Relaxed structures from a DFT study of interstitial H near the interface of Al2O3 on As-terminated GaAs(001)

They can include metastable forms and reference structures, such as a clean host or a free molecule. Learned potentials proposed many of the starting structures, and made any amorphous part.

A periodic cell (Al112As112Ga96H9O156, charge -1), relaxed in HSE06:
485
Lattice="11.3358 11.3358 0 -11.3358 11.3358 0 -0.0883 -0.3394 31.3893" pbc="T T T"
As -1.701 3.474 0.025
As -1.703 14.813 0.029
As -7.728 14.861 0.25
As 1.118 17.851 0.249
As 1.114 6.521 0.25
As -3.794 7.332 0.3
As 3.63 14.862 0.251
As -3.797 18.675 0.296
As 0.866 11.75 0.377
As -10.465 11.753 0.376
H 0.042 5.469 0.494
As -1.004 10.026 0.542
H 0.045 16.802 0.497
As -1.007 21.376 0.544
As -6.473 10.158 0.735
As 4.857 10.161 0.734
As -4.768 11.928 0.91
As 6.561 11.931 0.911
Ga -2.755 5.291 1.384
Ga -2.758 16.634 1.382
Ga -0.17 2.543 1.625
Ga -0.179 13.881 1.64
Ga 2.708 5.287 1.684
Ga -5.968 14.023 1.73
Ga 2.709 16.608 1.687
Ga 0.049 8.077 1.803
Ga 5.368 14.017 1.758
Ga 0.04 19.416 1.781
Ga -5.44 8.178 1.875
Ga 5.895 8.187 1.873
Ga -8.578 11.026 1.877
Ga 2.754 11.027 1.884
Ga -2.75 10.94 2.071
Ga 8.574 10.95 2.07
As 4.233 6.751 3.04
As -4.283 15.324 2.97
As 7.074 15.316 2.987
As 4.236 18.078 3.042
As 1.326 3.865 3.149
As -1.49 6.682 3.105
As -1.494 18.041 3.093
As 1.342 15.185 3.151
As 1.444 20.823 3.235
As 1.433 9.504 3.251
As -7.209 12.51 3.271
As -1.393 12.491 3.29
As 4.105 12.519 3.289
As 9.937 12.509 3.286
As -4.188 9.541 3.443
As 7.143 9.549 3.445
Ga -2.946 13.909 4.53
Ga -0.055 16.65 4.52
Ga -5.683 16.683 4.5
Ga 5.649 16.66 4.499
Ga -0.061 5.305 4.565
Ga 2.869 8.092 4.615
Ga 8.403 13.914 4.577
Ga 2.867 19.409 4.62
Ga 0.002 22.311 4.624
Ga -2.776 8.046 4.712
Ga -5.725 11.047 4.659
Ga 0.06 11.034 4.688
Ga 5.592 11.048 4.653
Ga 2.649 13.823 4.749
Ga -8.622 13.883 4.683
Ga -2.795 19.381 4.717
As -1.53 15.313 5.92
As -1.483 3.931 6.03
As -4.305 6.687 6.041
As 1.397 6.696 6.001
As -7.117 9.566 6.034
As -1.385 9.551 6.036
As 4.194 9.59 6.041
As -4.28 12.463 6.025
As 7.045 12.46 6.027
As -7.109 15.293 5.992
As 4.224 15.274 5.978
As 1.395 18.019 6.001
As -1.398 20.889 6.05
As -9.963 12.393 6.079
As -4.317 18.032 6.055
As 1.222 12.524 6.222
Ga 5.629 8.175 7.436
Ga -2.858 10.965 7.417
Ga 2.743 11.043 7.421
Ga 8.476 10.995 7.428
Ga -5.715 13.868 7.438
Ga 5.613 13.866 7.441
Ga 0.018 19.469 7.447
Ga -0.07 2.484 7.454
Ga -2.883 5.311 7.486
Ga 2.812 5.327 7.461
Ga 0.017 8.139 7.451
Ga -5.689 8.16 7.456
Ga -8.526 10.977 7.484
Ga -2.86 16.627 7.481
Ga 2.848 16.666 7.451
Ga -0.45 14.212 7.833
H -1.401 15.195 8.794
As 1.379 3.892 8.864
As -1.437 6.744 8.86
As 4.224 6.758 8.877
As 1.416 9.546 8.874
As -4.276 9.574 8.864
As 7.065 9.575 8.859
As -1.493 12.302 8.924
As -7.099 12.422 8.864
As 4.235 12.406 8.851
As 9.872 12.401 8.886
As -4.3 15.229 8.89
As 7.037 15.235 8.895
As 1.484 15.261 8.901
As -1.43 18.087 8.854
As 4.228 18.103 8.883
As 1.4 20.879 8.887
Ga -0.044 5.312 10.285
Ga -2.852 8.153 10.289
Ga 2.81 8.153 10.316
Ga -0.027 10.914 10.297
Ga -5.667 11.024 10.296
Ga 5.664 11.017 10.277
Ga -8.529 13.82 10.294
Ga -2.866 13.802 10.295
Ga 2.846 13.808 10.305
Ga 8.452 13.817 10.313
Ga -0.038 16.623 10.257
Ga -5.69 16.675 10.288
Ga 5.643 16.684 10.301
Ga -2.844 19.486 10.278
Ga 2.802 19.483 10.336
Ga -0.042 22.285 10.287
As -1.5 3.942 11.717
As -4.25 6.735 11.733
As 1.382 6.705 11.717
As -7.102 9.61 11.694
As 4.238 9.607 11.691
As -9.949 12.368 11.68
As 1.389 12.368 11.673
As -7.109 15.272 11.704
As -1.497 15.273 11.716
As 4.241 15.272 11.719
As 1.37 18.041 11.723
As -4.244 18.064 11.724
As -1.473 20.895 11.737
As -1.473 9.547 11.751
As -4.264 12.405 11.769
As 7.078 12.396 11.757
Ga -0.09 2.445 13.021
Ga -0.09 13.782 13.017
Ga -0.083 8.072 13.122
Ga -5.653 8.219 13.08
Ga 5.69 8.211 13.07
Ga -8.506 11.007 13.147
Ga 2.829 11.009 13.136
Ga -5.66 13.893 13.119
Ga 5.692 13.899 13.122
Ga -0.076 19.421 13.117
Ga 2.799 5.305 13.162
Ga -2.857 10.978 13.221
Ga 8.488 10.975 13.22
Ga -2.884 16.65 13.245
Ga 2.796 16.65 13.16
Ga -2.893 5.324 13.252
As 1.357 3.765 14.446
As 1.361 15.1 14.441
As 4.294 6.805 14.494
As 1.375 9.496 14.461
As -7.094 12.525 14.508
As 4.251 12.521 14.498
As 4.293 18.142 14.5
As 1.371 20.837 14.47
As -4.307 9.539 14.633
As 7.031 9.537 14.626
As -1.388 12.419 14.556
As 9.946 12.422 14.56
As -1.436 6.719 14.684
As -4.303 15.216 14.697
As 7.041 15.217 14.706
As -1.436 18.062 14.674
Ga -0.115 5.027 15.918
Ga 2.826 8.169 15.9
Ga 0.104 10.964 15.918
Ga -5.687 11.129 15.923
Ga 5.652 11.127 15.918
Ga -0.115 16.366 15.907
Ga 2.824 19.506 15.904
Ga 0.102 22.303 15.928
Ga -8.551 13.83 16.013
Ga 2.792 13.831 16.003
Ga -5.849 16.645 16.027
Ga 5.486 16.647 16.03
Ga -2.804 8.223 16.135
Ga -2.802 13.76 16.103
Ga 8.536 13.76 16.114
Ga -2.8 19.558 16.131
As 1.928 6.062 17
As 1.926 17.396 17
As -7.661 10.198 17.16
As -1.792 10.172 17.154
As 3.678 10.196 17.156
As 9.538 10.174 17.156
As 3.682 4.363 17.444
As -9.476 11.927 17.422
As 1.864 11.926 17.41
As 3.682 15.697 17.443
As -1.203 3.582 17.531
As -4.28 6.674 17.519
As -1.207 14.923 17.52
As -4.282 18.012 17.516
As -4.303 12.347 17.572
As 7.027 12.349 17.571
H -5.397 13.429 17.768
H 5.931 13.43 17.762
H 1.467 6.335 18.414
H 1.464 17.665 18.415
Al -2.631 5.204 18.598
Al -2.631 16.542 18.595
Al -1.303 9.837 19.415
Al -1.304 21.174 19.416
Al -7.106 10.253 19.502
Al 4.23 10.252 19.499
O -1.598 6.11 19.704
Al -4.944 7.384 19.731
Al 6.392 7.385 19.729
O -1.598 17.447 19.703
O -0.441 8.329 19.96
O -6.279 8.719 20.011
O 5.056 8.719 20.01
O -0.441 19.666 19.959
O -2.93 10.127 20.127
O 8.405 10.127 20.129
O -6.039 11.614 20.097
O 5.296 11.613 20.096
O -3.149 4.337 20.163
O 2.228 7.479 20.249
O -8.768 10.295 20.188
O 2.567 10.296 20.185
O -3.149 15.672 20.161
O 2.228 18.816 20.249
Al -4.064 11.463 20.264
Al 7.27 11.463 20.266
O -8.61 13.32 20.275
O 2.725 13.319 20.273
Al 1.183 9.067 20.403
O 0.059 10.647 20.423
Al -9.858 11.899 20.408
Al 1.478 11.899 20.41
O -5.858 14.574 20.428
O 5.478 14.574 20.428
Al 1.182 20.403 20.404
O 0.058 21.983 20.423
O -6.214 6.25 20.464
O 5.123 6.25 20.463
O 0.259 1.956 20.612
O 0.359 4.626 20.634
O -3.076 12.935 20.564
O 8.26 12.934 20.564
Al -6.895 13.121 20.579
Al 4.44 13.121 20.578
O 0.259 13.291 20.611
O 0.358 15.962 20.633
Al -7.399 7.545 20.71
Al 3.938 7.545 20.709
O 2.842 4.672 20.824
Al 1.551 5.899 20.805
O -3.595 7.744 20.799
O 7.74 7.744 20.798
Al -4.087 14.399 20.814
Al 7.248 14.398 20.815
O 2.842 16.008 20.823
Al 1.551 17.235 20.803
Al -1.448 4.757 20.929
Al -1.747 7.42 20.925
Al -1.449 16.093 20.928
Al -1.748 18.756 20.924
Al 1.532 3.258 20.952
Al 1.531 14.594 20.95
Al 4.593 4.688 21.139
Al 4.592 16.023 21.139
Al -1.351 1.658 21.289
Al -1.351 12.995 21.288
Al -3.463 9.244 21.853
Al 7.873 9.244 21.853
O -1.642 3.266 22.068
O -1.732 8.902 22.149
O -4.13 10.923 22.11
O 7.205 10.923 22.111
O -1.642 14.602 22.067
O -1.733 20.238 22.149
O -1.595 6.054 22.18
O 1.057 9.045 22.175
O -1.595 17.39 22.18
O 1.056 20.38 22.176
O -9.562 11.953 22.285
O 1.774 11.953 22.285
O -6.936 13.03 22.349
O 4.4 13.03 22.349
O -7.568 7.72 22.443
O 3.768 7.719 22.442
Al -0.405 10.122 22.382
Al -0.405 21.458 22.383
O 1.331 6.362 22.521
O -1.19 11.739 22.5
O 10.146 11.74 22.501
O 1.331 17.698 22.52
O -4.324 14.239 22.59
O 7.011 14.238 22.591
O 1.475 3.437 22.897
O 1.475 14.773 22.896
O -6.484 15.854 22.855
O 4.851 15.854 22.855
Al 2.076 7.909 23.017
O -7.199 10.24 22.963
O 4.135 10.239 22.963
Al -7.933 11.724 23.022
Al 3.404 11.724 23.022
Al 2.075 19.245 23.018
O -4.654 8.53 23.167
O 6.682 8.529 23.167
Al -6.394 8.811 23.27
Al 4.942 8.811 23.27
Al -2.768 3.06 23.415
Al -5.885 13.943 23.44
Al 5.45 13.942 23.441
Al -2.767 14.396 23.414
Al 1.342 1.79 23.572
Al 1.343 13.127 23.571
Al 1.31 5.052 23.71
Al -3.817 11.562 23.739
Al 7.518 11.562 23.74
Al 1.31 16.388 23.709
Al -1.798 5.93 23.904
Al -1.798 17.266 23.904
O -0.132 10.328 24.187
O -2.694 12.884 24.227
O 8.641 12.883 24.228
O -0.133 21.663 24.188
O -2.847 4.508 24.362
O -5.314 12.271 24.361
O 6.02 12.271 24.361
O -2.847 15.844 24.363
O -2.58 7.39 24.457
Al -1.286 11.743 24.531
Al 10.049 11.743 24.533
O -8.595 12.466 24.495
O 2.742 12.466 24.495
O -2.58 18.726 24.457
O -0.031 1.792 24.617
Al 4.606 5.05 24.587
O 2.765 5.594 24.587
O -2.676 10.418 24.556
O 8.659 10.417 24.556
O -0.031 13.129 24.615
Al 4.605 16.386 24.588
O 2.764 16.93 24.588
O -0.237 5.362 24.654
O 2.061 8.478 24.67
O -0.236 16.698 24.654
O 2.061 19.815 24.671
Al -4.591 7.668 24.814
Al 6.744 7.668 24.814
O -6.403 8.244 24.939
O 4.933 8.244 24.939
O -6.369 14.654 24.947
O 4.964 14.653 24.947
O -5.048 5.936 25.014
O -5.048 17.272 25.014
Al -2.214 8.891 25.33
Al -2.214 20.226 25.33
Al 0.782 9.517 25.392
Al 0.782 20.853 25.394
Al -3.838 4.893 25.829
Al -7.85 9.006 25.8
Al 3.486 9.007 25.8
Al -3.838 16.23 25.83
O -7.084 10.598 25.948
O 4.253 10.598 25.948
Al -5.722 11.702 25.992
Al 5.614 11.703 25.993
Al -8.475 11.879 26.18
Al 2.861 11.879 26.181
O -3.756 8.521 26.257
O 7.58 8.52 26.257
O -0.604 8.75 26.283
O -0.604 20.086 26.285
Al -0.014 1.976 26.398
Al 2.741 6.029 26.374
O -9.416 10.342 26.384
O 1.922 10.34 26.381
Al -0.015 13.313 26.395
Al 2.74 17.365 26.376
O 4.157 5.036 26.474
Al -0.51 5.116 26.494
O -1.029 11.847 26.504
O 10.306 11.846 26.505
O 4.157 16.372 26.474
Al -0.509 16.451 26.494
O -2.346 5.612 26.597
O -2.345 16.947 26.598
Al -6.596 14.72 26.721
Al 4.74 14.72 26.722
O 1.714 1.864 26.815
O -6.872 12.852 26.828
O 4.462 12.851 26.829
O 1.712 13.199 26.816
O -4.35 11.394 26.926
O 6.986 11.395 26.926
O -0.714 3.46 26.966
O 1.147 5.608 26.952
O 3.173 7.681 26.956
O -0.713 14.796 26.965
O -4.777 15.173 26.956
O 6.56 15.172 26.954
O 1.146 16.944 26.954
O 3.173 19.017 26.957
Al -3.614 8.402 27.982
Al 7.72 8.401 27.982
Al -0.215 8.686 28.101
Al -0.216 20.02 28.103
Al -1.001 11.646 28.273
Al 10.333 11.645 28.274
Al -2.503 5.65 28.374
O -7.563 14.489 28.408
O 3.776 14.491 28.408
Al -2.503 16.985 28.375
O -3.907 6.739 28.481
O -3.909 18.073 28.479
Al 1.733 2.356 28.558
O -0.78 5.512 28.63
O -1.923 8.603 28.61
Al -4.391 11.464 28.639
Al 6.943 11.466 28.639
Al 1.727 13.689 28.559
O -0.781 16.848 28.632
O -1.925 19.938 28.612
O -0.121 1.765 28.712
O 1.045 7.62 28.668
Al 2.964 7.711 28.748
O 0.202 10.34 28.657
Al -6.882 12.732 28.734
Al 4.452 12.735 28.737
O -0.123 13.102 28.716
Al -4.524 14.91 28.729
Al 6.813 14.91 28.727
O 1.045 18.955 28.669
Al 2.964 19.046 28.749
O 0.2 21.674 28.659
O -2.857 4.026 28.874
Al 1.055 5.739 28.887
O -2.858 15.361 28.873
Al 1.055 17.074 28.89
O -6.191 11.095 28.992
O 5.144 11.098 28.993
O -5.096 13.266 28.978
O 6.24 13.267 28.978
Al -0.777 3.533 29.053
O 1.074 3.894 29.126
O 2.917 5.9 29.055
O -2.529 11.345 29.105
O 8.805 11.345 29.106
O -8.664 12.226 29.057
O 2.67 12.227 29.059
Al -0.779 14.87 29.059
O 1.073 15.229 29.128
O 2.918 17.235 29.055
O -4.219 9.535 29.208
O 7.113 9.535 29.207
O -6.494 7.795 29.283
O 4.84 7.796 29.28
O -8.395 9.429 29.369
O 2.942 9.43 29.367
O -5.671 16.201 29.391
O 5.668 16.203 29.387
Al 3.907 4.491 29.619
Al 1.754 10.75 29.559
Al -9.581 10.75 29.553
Al 3.912 15.827 29.619
Al -5.226 6.578 29.732
Al 6.107 6.578 29.731
Al -6.584 9.549 29.736
Al 4.753 9.549 29.735
Al -2.535 9.725 29.953
Al 8.795 9.724 29.954
H -4.485 11.76 30.841
H 6.846 11.771 30.843
